Simulation summary

Task: estimate the r2SCAN meta-GGA result for Sr3Pd4As4 [Immm].
Answer: heat of formation -0.98 eV per atom

Task: estimate the r2SCAN meta-GGA result for ditantalum pentoxide [C2].
Answer: heat of formation -2.68 eV per atom
In the lab, Ta2O5 (phase not stated) shows a formation enthalpy of -2091.6 kJ/mol (298 K).

Q: What does DFT (PBEsol) give for Y4Sb3Te [Pmmm]?
A: The heat of formation is -1.29 eV per atom.

Q: What does HSE06+D3 give for digallium trisulfide [R-3m]?
A: The heat of formation is -0.69 eV per atom.
In experiments on Ga2S3 (Cc), the formation enthalpy is -122.8 kcal/mol, or -1.065 eV/atom (298 K).